DFT results

With HISS, we obtain for palladium substituting for germanium (Pd<sub>Ge</sub>) in Cu2 Ge1 S3 (space group Cm) (substituted fraction x = 1/5) a DOS near E<sub>F</sub> (about ±0.4 eV) of 0.103 states/eV per atom. Calculations on gold substituting for tungsten (Au<sub>W</sub>) in δ-WC (substituted fraction x = 1/18) with GGA-PBEsol yield a DOS near E<sub>F</sub> (about ±0.4 eV) of 0.221 states/eV per atom. With HSE06, we obtain for Au1 Nb1 Pd14 (space group P4/mmm) a DOS near E<sub>F</sub> (about ±0.4 eV) of 0.681 states/eV per atom. Calculations on Rh4 Sn3 Sr2 Zn1 (space group C222) with HSE12 yield a DOS near E<sub>F</sub> (about ±0.4 eV) of 0.326 states/eV per atom. Calculations on Al1 Ru6 Ti5 (space group Immm) with HSE06 yield a DOS near E<sub>F</sub> (about ±0.4 eV) of 0.225 states/eV per atom. Calculations on a neutral vacant tantalum site (Vac<sub>Ta</sub>) in Se4 Ta1 W1 (space group P-6m2) (simulation box of 24 atoms) with r2SCAN+rVV10 yield a DOS near E<sub>F</sub> (about ±0.4 eV) of 0.267 states/eV per atom. Calculations on Sb2 Sr1 Zn1 (space group P4/nmm) with HSE06 (remark: doubtful) yield a DOS near E<sub>F</sub> (about ±0.4 eV) of 0.111 states/eV per atom. With HSE06+D3(BJ), we obtain for a neutral I vacancy (site 1 of 2) in LaI2 (space group Cm) (36-atom cell) a DOS near E<sub>F</sub> (about ±0.4 eV) of 0.743 states/eV per atom.